Computed values

Q: What does GGA-PBE give for the (100) surface of Rh2Co4Ni in Imm2 (3.9 Å film)?
A: The surface energy σ is 2.28 J/m².

Q: What does GGA-PBEsol give for the (11-20) facet of Ga<sub>2</sub>InAs<sub>3</sub> in #156 (4.1 Å thick)?
A: The surface energy σ is 0.50 J/m².

Q: What does GGA-PBEsol give for the (10-10) facet of 4H-zinc(II) selenide (10.4 Å thick)?
A: The surface energy σ is 0.48 J/m².
In the lab, ZnSe (F-43m) shows a surface energy of 0.6 J/m² ((110) face, fracture energy, fracture experiments).

Q: What does PET-OMAD-S (machine-learned potential) give for the (11-20) surface of Rb6PAs in P-6m2 (15.3 Å film)?
A: The surface energy σ is 0.20 J/m².

Task: estimate the GGA-PBEsol result for the (100) facet of Li<sub>2</sub>Ca in #139 (5.7 Å thick).
Answer: surface energy σ 0.55 J/m²

Q: What does PET-OMat-S+D3(BJ) (machine-learned potential) give for the (100) facet of ordered Sc<sub>0.6</sub>In<sub>0.4</sub>N in #12 (14.0 Å thick)?
A: The surface energy σ is 3.15 J/m².

Task: estimate the GGA-PBEsol result for the (110) facet of rock-salt magnesia (22.5 Å thick) (remark: doubtful: it includes the strain energy of another functional's geometry).
Answer: surface energy σ 2.53 J/m²
As measured, MgO (Fm-3m) has a mean surface energy of 1 J/m² (298 K, in vacuum).

Task: estimate the PET-OMat-S (machine-learned potential) result for the (10-10) facet of AlAg in #164 (5.1 Å thick).
Answer: surface energy σ 0.68 J/m²

Task: estimate the GGA-PBE result for the (10-10) surface of La2Pd4CdPb in P-3m1 (12.1 Å film) (remark: doubtful: it includes the strain energy of another functional's geometry).
Answer: surface energy σ 1.12 J/m²

Q: What does GGA-PBE give for the (11-20) facet of ZnGeN<sub>2</sub> (zinc germanium dinitride) in #160 (4.8 Å thick)?
A: The surface energy σ is 1.22 J/m².

Q: What does AM05 give for the (11-20) facet of ordered In<sub>0.5</sub>Ga<sub>0.5</sub>P in #156 (6.1 Å thick) (remark: doubtful: it includes the strain energy of another functional's geometry)?
A: The surface energy σ is 0.63 J/m².

Q: What does SevenNet-l3i5 (machine-learned potential) give for the (001) facet of C11b tungsten silicide (3.9 Å thick)?
A: The surface energy σ is 1.20 J/m².

Q: What does BLYP give for the (111) facet of NiCu<sub>3</sub> in #221 (8.2 Å thick) (remark: doubtful: it includes the strain energy of another functional's geometry)?
A: The surface energy σ is 0.87 J/m².

Q: What does MACE-MPA-0 (machine-learned potential) give for the (001) facet of AlN (aluminium nitride) in #225 (10.1 Å thick)?
A: The surface energy σ is 1.27 J/m².

Q: What does GGA-PBEsol give for the (10-10) facet of 2H-aluminium phosphide (10.0 Å thick)?
A: The surface energy σ is 0.87 J/m².

Q: What does PBE+rVV10L give for the (110) facet of CsCl-type caesium iodide in #221 (6.6 Å thick) (remark: doubtful: it includes the strain energy of another functional's geometry)?
A: The surface energy σ is 0.17 J/m².